Calculated properties

| Formula | Symmetry | Case | Method | Remark | Result |
|---|---|---|---|---|---|
| IGZO | P2/m | pair made of magnesium replacing zinc and the oxygen self-interstitial, Ga and Zn ordered in rows, charge +1, spin 1/2, about Cs symmetry, nucleus: In with 6 O at 2.08 to 2.24 Å, 2.23 Å from the atom with the most spin, mean of 2 alike | DFT-HSE06 | the isotropic part lacks core polarization | isotropic ¹¹⁵In hyperfine coupling a -25.9 MHz; axial ¹¹⁵In hyperfine coupling b (A∥ = a + 2b) -0.75 MHz |
| 1T-hafnium ditelluride | - | r²SCAN geometry | DFT-r2SCAN | without dispersion, so weakly bound layers or chains may lie too far apart; its Fermi surface is small, so slight doping could change this greatly; it has a gap, or nearly one, in some functional, so may be no metal; the lattice has imaginary phonons at 295 K in one or more functionals | product ρλ of resistivity and mean free path (constant mean free path, along a) 226 ×10⁻¹⁶ Ω m²; product ρλ of resistivity and mean free path (constant mean free path, along c) 1250 ×10⁻¹⁶ Ω m²; product ρλ of resistivity and mean free path (constant mean free path, from the conductivity's mean over directions) 311 ×10⁻¹⁶ Ω m² |
| Ag1 Au1 Zn2 | Fm-3m | - | DFT-HSE06 | not checked against measurements | product ρλ of resistivity and mean free path (constant mean free path) 8.49 ×10⁻¹⁶ Ω m² |
| wurtzite AlN with 8.33% Mg and 4.17% Ta on the cation sublattice | - | zero pressure, single Al42Mg4Ta2N48 SQS realization, lowest switching path found with all atoms free to move independently, 48 f.u. | DFT-r2SCAN | not checked against measurements | switching barrier 80.1 meV per formula unit |
| gas-phase dissociative ionization e⁻ + GaMe3(PH3) → GaMe3 + PH3⁺ + 2 e⁻ | - | - | CCSD(T)//ωB97X-D3(BJ) | not checked against measurements | thermochemical threshold energy at 0 K 10.10 eV |
| BCl3 on 1 ML CH3-capped Si(111) (one CH3 atop each top Si) | - | 0.87 intact molecules per nm² | HSE06-D3//r2SCAN+rVV10 | not checked against measurements | adsorption energy (negative if bound) -0.33 eV |
| gaseous Sb(SiH3)2 | - | name: bis(silyl)antimony | ωB97X-D3(BJ) | - | Hirshfeld charge on the Sb atom 0.04 e; Hirshfeld charge on each silyl ligand -0.02 e; Hirshfeld spin population on the Sb atom 0.85; Hirshfeld spin population on each silyl ligand 0.08 |
| HfZrO4 | Pc | Al on Hf's site, polar orthorhombic phase, Hf and Zr in alternate (001) planes, charge -1 | DFT-r2SCAN | - | Bader charge of Zr (one atom 4.1 Å from the defect's centre) 2.66 e |
| alpha-alumina | - | interstitial gold atom | r2SCAN with HSE06 band edges | a lower state may be missing; spin-orbit coupling matters here, and is left out; less sure for a partly filled d or f shell; an unsure finite-size correction; the carriers may be the host's own; a charge may not be stable; the host's gap may be too narrow; the guest may have taken a host atom's site | transition level above valence band (+5/+4) 0.63 eV; transition level below conduction band (+5/+4) 7.48 eV |
| titanium | P6_3/mmc | diffusion of interstitial manganese | RPBE on r2SCAN geometries | not checked against measurements; activation energies built on it missed their lab check | migration barrier (along [001]) 0.14 eV; migration barrier (in all three dimensions) 0.40 eV |
| single Ni adatom on the Co(0001) surface | - | - | RPBE | the same calculation in r2SCAN+rVV10 missed its lab check on barriers | hopping diffusion barrier in the easiest direction 0.142 eV |
| Si dangling bond (two Si and one O back bonds) near the interface of HfO2 on Si(001) with a SiO2 interlayer | - | 0.6 Å into the Si from interface 1, the upper (001) face of Si against SiO2, total charge 0, reaction: Si-H + HCl → Si-Cl + H2 | RPBE | one path at one site in one model; not checked against measurements | forward barrier 2.79 eV |
| bixbyite yttrium oxide | - | hafnium replacing yttrium, charge +1, on the Y site with 6 O at 2.25 to 2.33 Å, atom: O with 1 Hf at 2.09 Å and 3 Y at 2.32 to 2.39 Å, 2.1 Å from the defect | r2SCAN ΔSCF | such values missed their lab check | core-level O 1s binding-energy shift (relative to the perfect crystal) 0.62 eV; initial-state part of the O 1s shift (relative to the perfect crystal) 0.64 eV; final-state (screening) part of the O 1s shift (relative to the perfect crystal) -0.02 eV |
| gas-phase dissociative ionization e⁻ + InH2(NHMe) → InH(NHMe) + H⁺ + 2 e⁻ | - | - | CCSD(T)//ωB97X-D3(BJ) | not checked against measurements | thermochemical threshold energy at 0 K 16.67 eV |
| rutile (titanium dioxide) | - | interstitial chromium atom | DD-RSH-CAM | - | distance from the Cr atom to its nearest neighbour, O (charge +6) 1.59 Å; distance from the Cr atom to its nearest neighbour, O (charge +4) 1.78 Å; distance from the Cr atom to its nearest neighbour, O (charge +3) 1.86 Å; distance from the Cr atom to its nearest neighbour, O (charge 0) 1.87 Å |
| Sr-doped tetragonal (P42/nmc) HfO2 with Sr on 3.12% of cation sites and compensating vacancies on 1.56% of O sites | - | Hf31SrO63 SQS supercell, one configuration, matched to the polar phase's (111) plane at -3% biaxial strain, own lowest-energy orientation | DFT-r2SCAN | not checked against measurements; the tetragonal cell is distorted, and is tetragonal only on average | mean optical permittivity 4.59 |